Calculated properties

Within hybrid DFT (HSE06), the aluminum–zirconium complex (AlLa–ZrLa) in hexagonal lanthana (charge 0, spin 1/2, about Cs symmetry, nucleus: La with 7 O at 2.37 to 2.78 Å, 6.43 Å from the atom with the most spin, mean of 2 alike) (remark: hardly checked against measurements for such a metal; this charge is never the stable one; the isotropic part lacks core polarization) is found to have an isotropic hyperfine constant a_iso of ¹³⁹La of 7.89 MHz and a ¹³⁹La dipolar hyperfine term A_dip (A∥ = A_iso + 2A_dip) of -0.14 MHz.